| Compound | Space group | System | Functional | Remark | Surface energy [J/m²] |
|---|---|---|---|---|---|
| Al2AsP(11-20) slab | P3m1 | film thickness 3.9 Å | PBE+D4 | doubtful: it includes the strain energy of another functional's geometry | 0.86 |